Calculated properties

Crystal  Space group  Case  Method  Remark  Result
HfF₄(100)  -  ligand transfer F* + SiCl2(CH3)2 → Cl* + SiFCl(CH3)2, which hands Cl to a top Hf atom (originally bonded to 6 F), 1.52 nm² cell  HSE06-D3(BJ)//r2SCAN+rVV10  r2SCAN+rVV10 missed its lab check on barriers; a more strongly bound state lies off this path  overall barrier including desorption (largest rise from any state to a later one) 1.01 eV
reaction Rh(acac)(cod)* → Rh(cyclo[CH2CH2CHCHCH2CHCHCH])(acac)* + H* on Rh(211) precovered with 4.5 Si per nm²  -  1.78 nm² cell, acac: acetylacetonate, cod: 1,5-cyclooctadiene  harmonic transition-state theory on rev-vdW-DF2  this method missed its lab check on clean surfaces' barriers; may be too fast, as any rise to the separated fragments isn't counted  log10(k1/s⁻¹), forward step, T = 200 °C 4.7; log10(k1/s⁻¹), forward step, T = 300 °C 6.1; log10(k1/s⁻¹), forward step, T = 400 °C 7.1; log10 of the reactive sticking coefficient at 300 °C 0.0
cadmium telluride (CdTe)  -  As_Te-Cl_Te pair, charge 0, Cs symmetry  PBEsol at r2SCAN's lattice  the structure may be metastable in r2SCAN  mean bond length d_Cl–Cd from the defect Cl to its 3 nearest Cd atoms (64-atom host supercell, 1×1×1 k-mesh) 2.776 Å
pseudomorphic Si0.75Ge0.25 on Si(001)  -  Ge atom (bonded to 4 Si at 2.41 to 2.62 Å; 3.5 Å from the defect's centre; 6.4 Å into the Si0.75Ge0.25 from the other interface) at a Ge vacancy (charge -2; 7.6 Å into the Si0.75Ge0.25 from the interface) in a stack  HSE06 ΔSCF  atoms' shifts narrowly missed their lab check; one small model of the interface  Ge 2p core-level shift relative to the same atom in the defect-free structure -0.86 eV
Si0.5Ge0.5(100)-(2×1), with one H on each dimer atom, then modified (added HCl: 0.8 per nm²)  -  recoil ejection of H from the surface, kick along the outward normal to the H atom, which has 1 H-Ge bond to the surface and lies 0.41 Å below the highest atom, 1.22 nm² cell at 0 K  DFT (r2SCAN)  not checked against measurements  energy required to fully detach neutral H without re-optimisation of any atomic positions 3.18 eV
low-cristobalite SiO₂(101) carrying 4.9 single silanol (≡Si–OH) sites per nm²  -  etch step (*NH)Si(CH3)3 + HF(g) + H2O(g) → *NH2 + H2O(g) + SiF(CH3)3(g) (HF breaking the last Si-N back bond, with H2O as the proton's relay), 1.63 nm² cell  HSE06-D3(BJ)//r2SCAN+rVV10  -  calculated band gap of the thin slab before the reaction step, including surface states 6.24 eV; E_HOMO − E_vac of the slab before reaction -7.46 eV; slab LUMO energy vs. vacuum before the reaction step -1.22 eV; calculated electronic band gap of the thin slab model at the end of the step, including surface states, with any evolved gas removed 6.37 eV; E_HOMO of the reacted slab (E_vac = 0, any gas product removed) -7.60 eV; bottom of the slab's unoccupied states relative to vacuum at the end of the step, with any evolved gas removed -1.23 eV
gas-phase conversion of Hf(CH₃O)₃F to Hf(CH₃O)₄ via protonolysis by CH₃OH with release of HF  -  -  ωB97M-V//ωB97X-D3(BJ)  -  Eckart transmission coefficient for the highest-energy transition state at 100 °C 1; Eckart transmission coefficient for the highest-energy transition state at 200 °C 1; Eckart transmission coefficient for the highest-energy transition state at 300 °C 1; Eckart transmission coefficient for the highest-energy transition state at 400 °C 1
4H-silicon carbide  -  Cl_C-Ti_Si pair, 4H polytype, charge +1, spin 1, on the quasi-cubic site of C and the quasi-cubic site of Si, about Cs symmetry, nucleus: Si with 3 C at 1.83 to 1.84 Å and 2 Si at 2.61 to 2.62 Å, 4.14 Å from the atom with the most spin  DD-PBE0 on HSE06 geometries  the ground state is unsure; the isotropic part lacks core polarization  ²⁹Si isotropic hyperfine coupling constant -58.1 MHz; anisotropic ²⁹Si hyperfine constant b (A∥ = a + 2b) -25.5 MHz
Al4Sb3As  P-43m  S on As's site, an ordered alloy  r2SCAN+rVV10 with HSE06 band edges + a hydrogenic model with r2SCAN's band mass  spin-orbit coupling matters here, and is left out; this method missed its lab check  (1+/0) level relative to the valence band maximum 1.40 eV; donor ionization energy (1+/0) 0.02 eV
monoclinic zirconium dioxide  -  F_O-Si_Zr pair, charge 0, spin 1/2, on the O site with 4 Zr at a mean 2.21 Å, about C1 symmetry, nucleus: O with 1 Si at 1.68 Å and 2 Zr at 2.15 Å, 1.68 Å from the atom with the most spin  hybrid DFT (HSE06)  this charge is never the stable one  ¹⁷O principal hyperfine coupling constant (smallest in magnitude) -20.0 MHz; principal component of A(¹⁷O) with the second-largest magnitude -20.6 MHz; principal component of A(¹⁷O) with the largest absolute value -44.2 MHz; core spin-polarisation contribution to A_iso(¹⁷O) 5.81 MHz
clean TiO₂ anatase (101)  -  ordered monolayer of the phosphonic acid C12H24F3O3P (R-PO(OH)2 → RPO3H* + H*, R = 12,12,12-trifluorododecyl, H* on a surface anion), 2.58 molecules per nm², 1 per cell  BEEF-vdW on rev-vdW-DF2 geometries  this kind of calculation missed its lab check; such changes were mostly too negative  work function change upon coating (vacuum level shift, no band bending) -1.07 eV
ScF₃(100) slab at its fivefold-coordinated site  -  reaction Sc(DME)* + 3 F* → Sc vacancy + ScF3(DME)(g) (DME = 1,2-dimethoxyethane) at a top Sc atom (originally bonded to 5 F), 1.62 nm² cell  RPBE//r2SCAN+rVV10  not checked against measurements; includes a rearrangement of the surface; the vacancy's form may be peculiar to r2SCAN+rVV10  energy required for desorption of the etch product 3.78 eV
an N dangling bond (backed by two Si) with Se in place of the N near the interface of Si3N4 on the polar faces of Al0.25Ga0.75N  -  3.3 Å into the amorphous Si3N4 from interface 1, the metal face, (0001), of Al0.25Ga0.75N against Si3N4  HISS  one site in one model; shallow levels aren't counted; includes a wider rearrangement of the stack; the carrier is trapped on other atoms nearby  stable charge state at the VBM of Al₀.₂₅Ga₀.₇₅N 2 e; stable charge state for the Fermi level at the Al₀.₂₅Ga₀.₇₅N conduction band minimum -2 e
Al8SbAs7  F-43m  interstitial N, an ordered alloy  r2SCAN with HSE06 band edges  a lower state may be missing; such peaks were too low in GaN  luminescence peak if a centre of charge -3 captures a hole radiatively 0.97 eV
MgF₂(110)  -  reaction Mg* + 2 F* + CH3COOH(g) → Mg vacancy + MgF(CH3COO)(g) + HF(g) at a top Mg atom (originally bonded to 5 F), 1.58 nm² cell  HSE06-D3(BJ)//r2SCAN+rVV10  r2SCAN+rVV10 missed its lab check on which materials etch  ΔE_rxn per atom removed (overall reaction) 5.45 eV
amorphous In-Ga oxide (In:Ga = 1:5)  -  O atom (bonded to 3 Ga; 3.65 Å from the defect) at an O vacancy holding one H (charge -1; as H on metal; the missing O was bonded to 3 Ga; nearest metals Ga at 1.7 Å, Ga at 1.8 Å, Ga at 2.2 Å, In at 3.2 Å and Ga at 3.4 Å)  LAK on r2SCAN geometries  such values missed their lab check; a learned potential made the glass; metals trap two of the electrons, and in HSE06 such forms are almost never as stable as charge +1  C_Q(¹⁷O) 4.78 MHz